formula	space group	case	theory	remark	energy of formation [eV/atom]
orthorhombic Sc3ZnS	Cmcm, orthorhombic	-	LDA	doubtful: it includes the strain energy of another functional's geometry	-1.05
tetragonal Pt3Ni3GeSi5	P4mm, tetragonal	-	optB86b-vdW	-	-0.43
rhombohedral TaNbV2S6	R3, rhombohedral	-	PBEsol	-	-1.02
ZrTaN2	Pmma	-	HSE06	-	-1.44
triclinic In2Ga2B4AsP7	P1, triclinic	P1 order with 25% unlike pairs	PET-OMat-S (machine-learned potential)	-	-0.10
tetragonal Zn3SeTe2	I-4m2, tetragonal	-	PBEsol	-	-0.47
tetragonal ScNbRuIn	P4mm, tetragonal	-	PET-MAD-S 1.6 (machine-learned potential)	-	-0.38
W2MoO6	P-31m	-	LAK	doubtful: it includes the strain energy of another functional's geometry	-2.00
cubic NiHg3	Pm-3m, cubic	-	PET-OMat-S (machine-learned potential)	-	0.32
tetragonal TiSiSe	P4/nmm, tetragonal	-	PBEsol	-	-0.96
rhombohedral CrFe3	R-3m, rhombohedral	-	BLYP	doubtful	0.08
hexagonal MgAl2P2	P6_3/mmc, hexagonal	-	r2SCAN	-	-0.56